Calculated properties

formula, case, functional, remark, thermochemical threshold Eth(0 K) [eV]
gas-phase ion-pair formation e⁻ + Co(NH2)(cod) → Co(cod)⁺ + NH2⁻ + e⁻, "cod: 1,5-cyclooctadiene", PBE0-D3(BJ)//ωB97X-D3(BJ), not checked against measurements, 7.92
gas-phase dissociative ionization e⁻ + P(OH)(OiPr)2 → P(OiPr)2⁺ + OH + 2 e⁻, -, B2GP-PLYP-D3(BJ)//ωB97X-D3(BJ), not checked against measurements, 10.33
the gas-phase dissociative electron attachment e⁻ + La(NH2)(OiPr)2 → La(OiPr)2 + NH2⁻, -, ωB97M-V//ωB97X-D3(BJ), not checked against measurements, 3.25
gas-phase ion-pair formation e⁻ + Mg(NMe2)(OH) → Mg(OH)⁻ + NMe2⁺ (rearranged) + e⁻, -, PBE0-D3(BJ)//ωB97X-D3(BJ), not checked against measurements, 7.42
the gas-phase ion-pair formation e⁻ + NbF5(py) → NbF4(py)⁺ + F⁻ + e⁻, py: pyridine, B2GP-PLYP-D3(BJ)//ωB97X-D3(BJ), not checked against measurements, 8.79
"dissociative electron ionisation of isolated Pt(CO)3(PH3) (products: Pt(CO)2(PH3), CO⁺, 2 e⁻)", -, CCSD(T)//ωB97X-D3(BJ), not checked against measurements, 14.64
gas-phase dissociative ionization e⁻ + VO(OEt)3 → V(OEt)3⁺ + O + 2 e⁻, -, ωB97M-V//ωB97X-D3(BJ), not checked against measurements, 12.39
dissociative electron capture by isolated Co(CO)2(NO)(OH2) giving neutral NO and a loosely bound Co(CO)2(OH2)⁻ complex, -, CCSD(T)//ωB97X-D3(BJ), not checked against measurements; some of this molecule's thresholds have a large triples correction; a ground state's spin is unsure, 1.38
the gas-phase dissociative electron attachment e⁻ + NbCl5(OH2) → NbCl4(OH2)⁻ + Cl, -, CCSD(T)//ωB97X-D3(BJ), not checked against measurements; a large triples correction, 0.46
gas-phase dissociative electron attachment e⁻ + SbH2(OtBu) → SbH2⁻ + OtBu, -, r2SCAN-D4//ωB97X-D3(BJ), not checked against measurements, 1.25
gas-phase dissociative ionization e⁻ + LaCl2(OEt) → LaCl2⁺ + OEt + 2 e⁻, -, B2GP-PLYP-D3(BJ)//ωB97X-D3(BJ), not checked against measurements; a structure keeps a stray imaginary mode, 10.91
gas-phase dissociative ionization e⁻ + Si(NMe2)2(OMe) → Si(NMe2)2 + OCH3⁺ (rearranged) + 2 e⁻, -, CCSD(T)//ωB97X-D3(BJ), not checked against measurements, 10.06
gas-phase dissociative electron attachment e⁻ + WO2(NEt2)2 → WO2(NEt2)⁻ + NEt2, -, r2SCAN-D4//ωB97X-D3(BJ), not checked against measurements, 2.18
gas-phase dissociative electron attachment e⁻ + IrCp(CO)(NCMe) → IrCp(CO)⁻ + MeCN, NCMe: acetonitrile, B2GP-PLYP-D3(BJ)//ωB97X-D3(BJ), not checked against measurements, 0.21
gas-phase dissociative electron attachment e⁻ + NbCl4(OiPr) → NbCl4 + OiPr⁻, -, B2GP-PLYP-D3(BJ)//ωB97X-D3(BJ), not checked against measurements, 1.89
gas-phase ion-pair formation e⁻ + CoFCl(tmeda) → CoF(tmeda)⁺ + Cl⁻ + e⁻, tmeda: tetramethylethylenediamine, PBE0-D3(BJ)//ωB97X-D3(BJ), not checked against measurements, 6.21
gas-phase dissociative electron attachment e⁻ + Cu(acac)(C2Me2) → Cu(C2Me2)⁻ (as loosely held pieces) + acac, "C2Me2: 2-butyne, acac: acetylacetonato", r2SCAN-D4//ωB97X-D3(BJ), not checked against measurements, 4.10
dipolar dissociation (DD) channel e⁻ + TiCl3(NCO) → [NCO]⁻ + [TiCl3]⁺ + e⁻ (gas phase), -, CCSD(T)//ωB97X-D3(BJ), not checked against measurements; some of this molecule's thresholds have a large triples correction, 9.47
gas-phase dissociative ionization e⁻ + W(CO)5(SMe2) → W(CO)4(SMe2) + CO⁺ + 2 e⁻, -, PBE0-D3(BJ)//ωB97X-D3(BJ), not checked against measurements, 15.89
gas-phase dissociative ionization e⁻ + Cu(acac)(PMe3) → Cu(PMe3)⁺ + acac + 2 e⁻, acac: acetylacetonato, PBE0-D3(BJ)//ωB97X-D3(BJ), not checked against measurements, 9.34
gas-phase dissociative ionization e⁻ + LaH(NEtMe)2 → La(NEtMe)2 + H⁺ + 2 e⁻, -, PBE0-D3(BJ)//ωB97X-D3(BJ), not checked against measurements, 16.45
gas-phase ion-pair formation e⁻ + Mo(CO)(PH3) → Mo(PH3)⁻ (as loosely held pieces) + CO⁺ + e⁻, -, PBE0-D3(BJ)//ωB97X-D3(BJ), not checked against measurements; a ground state's spin is unsure; the neutral has a lower form, 15.17
the gas-phase ion-pair formation e⁻ + MnEt(CO)4 → Mn(CO)4⁻ + C2H5⁺ + e⁻, -, r2SCAN-D4//ωB97X-D3(BJ), not checked against measurements, 8.26
polar dissociation of an isolated Mn(NH2)(CO)3 molecule to Mn(NH2)(CO)2⁻ and CO⁺ by electron impact, -, PBE0-D3(BJ)//ωB97X-D3(BJ), not checked against measurements; the double hybrid and the other functionals disagree; a ground state's spin is unsure, 13.75
gas-phase dissociative ionization e⁻ + Pt(OH)(dmap) → Pt(dmap) + OH⁺ + 2 e⁻, dmap: 1-dimethylamino-2-propoxo, PBE0-D3(BJ)//ωB97X-D3(BJ), not checked against measurements, 16.93
the gas-phase dissociative ionization e⁻ + SbH2(SMe) → SbH2 + SMe⁺ (rearranged) + 2 e⁻, -, B2GP-PLYP-D3(BJ)//ωB97X-D3(BJ), not checked against measurements, 10.25
gas-phase EI fragmentation CHF2CF2CHF2 + e⁻ → [CHF2CFCHF2]⁺ + F + 2e⁻, "parent molecule: 1,1,2,2,3,3-hexafluoropropane", CCSD(T)//ωB97X-D3(BJ), -, 14.45
gas-phase dissociative electron attachment e⁻ + WCl5(NHtBu) → WCl4(NHtBu)⁻ + Cl, -, PBE0-D3(BJ)//ωB97X-D3(BJ), not checked against measurements, -0.82
gas-phase dissociative ionization e⁻ + BH(NMe2) → BH + NMe2⁺ (rearranged) + 2 e⁻, -, r2SCAN-D4//ωB97X-D3(BJ), not checked against measurements, 10.94
gas-phase dissociative electron attachment e⁻ + YCl2(NHtBu) → YCl2⁻ + NHtBu, -, B2GP-PLYP-D3(BJ)//ωB97X-D3(BJ), not checked against measurements, 2.58
the gas-phase ion-pair formation e⁻ + NbCl4(NHtBu) → NbCl4⁻ + NHtBu⁺ (rearranged) + e⁻, -, PBE0-D3(BJ)//ωB97X-D3(BJ), not checked against measurements, 5.00
gas-phase dissociative ionization e⁻ + Te(OH)(OtBu) → Te(OtBu)⁺ + OH + 2 e⁻, -, PBE0-D3(BJ)//ωB97X-D3(BJ), not checked against measurements, 10.64